Calculated properties

Formula; Symmetry; System; Method; Result
Co4Ga3Ge; P4/mmm; (110) surface, 8.0 Å film; PBEsol; "DOS near E_F (about ±0.2 eV) 0.595 states/eV per atom; degree of spin polarisation around E_F 1.53 %; maximum site-projected spin moment 0.249 μ_B"
Ba3 Ga4 Si2; C2/m, #12; (110) surface plane, 16.2-Å-thick slab; r²SCAN; DOS near E_F (about ±0.2 eV) 0.444 states/eV per atom
N2 Zr3; R-3c, #167; (0001) surface plane, 10.4-Å-thick slab; LDA; DOS near E_F (about ±0.2 eV) 0.768 states/eV per atom
L12 PtNi3; Pm-3m, #221; (111) surface plane, 4.2-Å-thick slab; HSEsol; "DOS near E_F (about ±0.2 eV) 0.420 states/eV per atom; degree of spin polarisation around E_F -33.75 %; maximum site-projected spin moment 1.255 μ_B"
Co1 Ir2 Sc3; P-3m1, #164; (10-10) surface plane, 11.6-Å-thick slab; HISS; "DOS near E_F (about ±0.2 eV) 0.277 states/eV per atom; degree of spin polarisation around E_F 30.09 %; maximum site-projected spin moment 1.753 μ_B"
Al3 Pt1 Ru2; Cmmm, #65; (010) surface plane, 12.6-Å-thick slab; optPBE-vdW; DOS near E_F (about ±0.2 eV) 0.396 states/eV per atom
Al5 Co6 Ti1; Cmmm, #65; (010) surface plane, 12.0-Å-thick slab; HSE12; DOS near E_F (about ±0.2 eV) 0.181 states/eV per atom
RhAuCuZn; F-43m; -; HSE12s; DOS near E_F (about ±0.2 eV) 0.146 states/eV per atom